optB86b-vdW run on Y2GeAs, slab model of the (010) surface, about 11 Å thick (on the ordered crystal's own axes), with Lu for the outermost Y finished: electron work function = 4.28 eV
r2SCAN+SOC run on TaNb2Al in P4/mmm, (110) facet, 4.8 Å film finished: electron work function = 4.78 eV
HISS run on CaInN, (100) film, about 11 Å thick (on the ordered crystal's own axes), with Ag for the outermost In finished: electron work function = 3.56 eV
r²SCAN run on TiTa2Nb2 in C2/m, (100) facet, 13.4 Å film finished: electron work function = 3.85 eV
HSE06 run on Y6GeTe3Se2 in C2/m, (010) facet, 18.6 Å film finished: electron work function = 2.65 eV
HSE06 run on TiCoPtGa, slab model of the (100) surface, about 10 Å thick finished: electron work function = 4.33 eV
HSE06 run on W2Fe3P in P63/mmc, (10-10) facet, 12.3 Å film finished: electron work function = 4.57 eV
LDA run on NbNiSn in F-43m, (110) facet, 6.3 Å film finished: electron work function = 4.55 eV
r²SCAN run on Ag2Al7 in P-31m, (11-20) facet, 10.2 Å film finished: electron work function = 4.21 eV
PBEsol run on Mg2Y3Au3In in Amm2, (010) facet, 13.0 Å film finished: electron work function = 3.49 eV
r²SCAN run on Rh2AgGa2 in P4/mbm, (100) surface, 3.5 Å film finished: electron work function = 4.24 eV
PBEsol run on LaRh2P2 in I4/mmm, (100) facet, 4.1 Å film finished: electron work function = 4.12 eV
r2SCAN+SOC run on Pd5Ag2 in C2/c, (001) surface, 3.6 Å film finished: electron work function = 4.55 eV
HSE06 run on ordered Hf0.5Zr0.5S1.25Te0.75, ultrathin sheet finished: electron work function = 5.09 eV
r²SCAN run on TaNb2Mo3 in Amm2, (010) facet, 9.6 Å film finished: electron work function = 3.76 eV
vdW-DF3-opt1 run on Ca2LaCu in P4mm, (110) facet, 7.6 Å film finished: electron work function = 3.00 eV
mBEEF run on Hf2MoRu in P4/mmm, (110) facet, 6.8 Å film finished: electron work function = 4.35 eV
LDA run on ordered NiGe0.5Si0.5 in Pmc21, (010) facet, 16.9 Å film finished: electron work function = 4.40 eV
LDA run on Ca2AgCu2 in C2/c, (010) facet, 8.4 Å film finished: electron work function = 3.29 eV
PBEsol run on MgScGa in Pnma, (001) facet, 12.4 Å film finished: electron work function = 3.93 eV
HISS run on Ta5W in Cmmm, (100) facet, 13.8 Å film finished: electron work function = 5.04 eV
PBEsol run on BaNiZnAs2 in I-4m2, (100) facet, 8.2 Å film finished: electron work function = 3.88 eV
r²SCAN run on Ba2Ag in P-3m1, (10-10) facet, 4.1 Å film finished: electron work function = 2.32 eV
optPBE-vdW run on Mg4RhAu2Ag in R-3m, (11-20) surface, 6.8 Å film finished: electron work function = 4.25 eV